Simulation summary

HSE06 gives monoclinic AsHSr (space group P21/m, monoclinic) (+1.6% biaxial strain in the (010) plane) a d_max from Sr to its first coordination shell of 2.769 Å and a strain component in the direction normal to (010) of -1.046 %.

r²SCAN predicts that triclinic O12Pb3Sr4Zr (space group P-1, triclinic) (+0.8% biaxial strain in the (010) plane) has a d_max from Sr to its first coordination shell of 2.991 Å and a strain component in the direction normal to (010) of -0.683 %.